DFT results

- LaAg3P2S8 (C2/c): HSE calculated E_g^dir 3.11 eV, calculated electronic band gap E_g with SOC included 3.04 eV
- strontium tin oxide (Sr6SnO8) (Fm-3m): HSE calculated E_g^dir 4.05 eV, calculated electronic band gap E_g with SOC included 3.96 eV, calculated smallest direct gap including spin–orbit coupling (SOC) 4.02 eV
- cesium niobium sulfide (CsNbS4) (C2/c): HSE calculated E_g^dir 1.71 eV, calculated electronic band gap E_g with SOC included 1.68 eV
- SrEuTcH6 (F-43m): HSE calculated E_g^dir 1.26 eV
- strontium yttrium copper telluride (SrYCuTe3) (Pnma): HSE calculated E_g^dir 1.25 eV, calculated electronic band gap E_g with SOC included 0.99 eV, calculated smallest direct gap including spin–orbit coupling (SOC) 0.99 eV
- francium potassium europium fluoride (Fr2KEuF6) (Fm-3m): HSE calculated E_g^dir 5.31 eV
- lithium strontium cobalt fluoride (LiSrCoF6) (P2_1/c): HSE calculated E_g^dir 4.32 eV
- sodium cerium chromium fluoride (Na2CeCrF8) (P-1): HSE calculated E_g^dir 3.53 eV